GGA-PBEsol gives the band of the O-H stretch of hydrogen-bonded OH bonded to Si (the higher in wavenumber of 2 such; one mode per cell) at the reacting site after the step O-H* + Mo(NtBu)2(NMe2)2 → O-Mo(NtBu)2(NMe2)* + HNMe2 on α-cristobalite SiO2(101) with 4.9 single silanols per nm² (1.6 nm² cell) (remark: the product may have lower forms) an average length of the stretching bonds of 0.992 angstrom.

RPBE//rev-vdW-DF2 gives the reaction AlH(Cp)* → Al(Cp)* + H* on Al/Co-terminated CoAl(110) a barrier height from the adsorbed reactant to the transition state of 0.01 eV.